The (101) surface of L10 VIr (P4/mmm) (4.4 Å film) was studied in MS-PBEl, where its workfunction equals 4.57 eV.
Within SOGGA, a PtCu2Al(110) slab (F-43m) (thickness t = 6.3 Å) is found to have a workfunction of 4.89 eV.
The (101) surface of NiAlNO (P4/nmm) (9.4 Å film) was studied in LDA, where its workfunction equals 4.42 eV.
a HfSb2(101) slab (I4/mcm) (thickness t = 9.0 Å) was studied in r²SCAN+SOC, where its workfunction equals 4.85 eV.
The (100) surface of FeGe2 (I4/mcm) (11.6 Å film) was studied in HSE06, where its workfunction equals 4.80 eV.
A (0001) film of Cu2Sn3 (about 13 Å thick, with In for the outermost Sn) was studied in r2SCAN, where its workfunction equals 4.05 eV.
The (100) surface of YRhNiB2C (I-4m2) (5.4 Å film) was studied in TM, where its workfunction equals 4.14 eV.
The (110) surface of TiNb2Ru3 (P4/mmm) (8.6 Å film) was studied in r²SCAN+SOC, where its workfunction equals 4.44 eV.
Within HSE06, a C1b MnRhSb(110) slab (thickness t = 4.2 Å) is found to have a workfunction of 4.23 eV.
Within PBEsol, a Fe3Co2Pt(10-10) slab (P-3m1) (thickness t = 14.0 Å) is found to have a workfunction of 4.45 eV.
Al substituting for Ge (next to 2 S and 4 Se) in a sheet of Sn2Ge2S3Se5 (1 in 4) was studied in TASK (remark: doubtful), where its workfunction equals 6.58 eV.
a SrCa2Au3(101) slab (P4/mmm) (thickness t = 10.3 Å) was studied in MS-B86bl, where its workfunction equals 2.86 eV.
Within r²SCAN+rVV10, the (110) surface of Zr2N (I41/amd) (7.9 Å film) is found to have a workfunction of 3.27 eV.
Within PBEsol, a Br dopant on a Te site (site 1 of 6) in a sheet of Sc2BiSbTe6 (site fraction 1/12) (remark: doubtful) is found to have a workfunction of 4.48 eV.
Within r2SCAN, an AuCu(101) slab (I41/amd) (thickness t = 10.3 Å) is found to have a workfunction of 4.69 eV.
a VCrRuGa(110) slab (F-43m) (thickness t = 6.3 Å) was studied in PBEsol (remark: doubtful), where its workfunction equals 4.68 eV.